Within r2SCAN, a neutral fluorine vacancy defect in Na2ThF6 (space group P-31m, #162) (simulation box of 27 atoms) is found to have a mean outward shift of the defect site's first shell of neighbours of 0.045 Å and a largest shift of a host atom of 0.098 Å.
Within PBEsol, orthorhombic In$_{3}$GaAl$_{2}$P$_{6}$ (space group #21) is found to have an electron effective mass of 0.14 electron masses.
Within MACE-MPA-0 (machine-learned potential), the (110) surface of YRhGe (space group Pnma) (5.4 Å film) is found to have a surface energy of 1.42 J/m².
Arsenic incorporated on the germanium sublattice in monoclinic Sr$_{2}$AlGeP (space group #11) (site fraction 1/8) was studied in r2SCAN+rVV10, where its calculated widest gap near the Fermi level equals 0.449 eV and its calculated gap between filled and empty levels equals 0.000 eV.
Within r2SCAN+SOC, Zn substituting for In in Ca5In2 (space group C2/c) (1 in 8) is found to have a density of states within about 0.4 eV of the Fermi level of 0.619 states/eV per atom.
orthorhombic RbKC$_{2}$O$_{2}$ (space group #63) was studied in HSE12, where its calculated band gap equals 3.78 eV.
Within LDA, triclinic TlMo$_{2}$O$_{2}$Cl$_{7}$ (space group #2) is found to have a largest spin moment on one atom of 0.758 μB.
Within r2SCAN, a neutral calcium-on-strontium antisite defect in hexagonal SrCaPd$_{4}$In$_{2}$ (space group #187) (32-atom cell, chemical potentials of the pure elements) is found to have a formation energy of 0.02 eV.
Within HSE06, aluminum incorporated on the boron sublattice in rhombohedral Ca$_{2}$IrB (space group #160) (site fraction 1/13) (remark: doubtful) is found to have a substitution energy of -0.88 eV.
Within r2SCAN, a neutral H interstitial in Pd14AuBi (space group P4/mmm) (32-atom cell) is found to have a largest shift of a host atom of 0.028 Å.
Within r2SCAN, aluminum incorporated on the beryllium sublattice in tetragonal BeHgS$_{2}$ (space group #115) (site fraction 1/8) is found to have a calculated widest gap near the Fermi level of 1.372 eV and a calculated gap between filled and empty levels of 0.000 eV.
Mg2ZnNiF8 (space group P-1) was studied in PBEsol (remark: doubtful), where its electron effective mass equals 7.56 electron masses.